Computed values

[optPBE-vdW] HgTe [P63/mmc], at 0.5 GPa: DOS within ~0.2 eV of EF = 0.639 states/eV per atom
[DFT (PBEsol)] zinc-blende SnGe: DOS within ~0.2 eV of EF = 0.046 states/eV per atom, relative total energy (Amm2 phase taken as zero) = -81.72 meV/atom
[DFT (PBEsol)] Sc2RuCu [Fm-3m, cubic]: DOS within ~0.2 eV of EF = 0.544 states/eV per atom, mean Fermi velocity ⟨vF⟩ = 5.484 10⁵ m/s, GH = 49.37 GPa, modulus of elasticity (Hill average) = 131.3 GPa, elastic tensor component C11 = 177.3 GPa, elastic tensor component C12 = 103.5 GPa
[GFN1-xTB (tight binding)] Si3Ge6C [R3m, rhombohedral]: DOS within ~0.2 eV of EF = 0.110 states/eV per atom
[TM] Ca2PdAu3In2 [P3m1]: DOS within ~0.2 eV of EF = 0.481 states/eV per atom
[DFT (LDA)] WSiC2 [R3m, rhombohedral], uniaxial [1-100] strain of +0.8%: DOS within ~0.2 eV of EF = 0.394 states/eV per atom, mean Fermi velocity ⟨vF⟩ = 3.458 10⁵ m/s
[OFR2] GeSe [P6_3/mmc, hexagonal], (10-10) biaxial strain, ε = -2.4%: DOS within ~0.2 eV of EF = 0.208 states/eV per atom, mean Fermi velocity ⟨vF⟩ = 4.475 10⁵ m/s, elastic strain energy = 8.748 meV/atom, average in-plane stress (tensile positive) = -2.909 GPa
[SG4] Zr6AgAu [Pm-3, cubic]: DOS within ~0.2 eV of EF = 1.153 states/eV per atom
[N12-SX] Pd2S [P6_3/mmc, hexagonal]: DOS within ~0.2 eV of EF = 0.341 states/eV per atom
[DFT (PBEsol)] ScAuSn [P6_3/mmc, hexagonal]: DOS within ~0.2 eV of EF = 0.392 states/eV per atom, GH = 22.74 GPa, modulus of elasticity (Hill average) = 63.23 GPa, relative total energy (P-62m phase taken as zero) = 24.86 meV/atom, Poisson's ratio (Voigt–Reuss–Hill average) = 0.390, longitudinal wave velocity of the polycrystalline aggregate = 3.577 km/s
[r2SCAN+rVV10] HfIrIn5 [P4/mmm]: DOS within ~0.2 eV of EF = 0.405 states/eV per atom
[DFT (PBEsol)] HfFeAl5 [P4/mmm, tetragonal], at p = 2.5 GPa: DOS within ~0.2 eV of EF = 0.383 states/eV per atom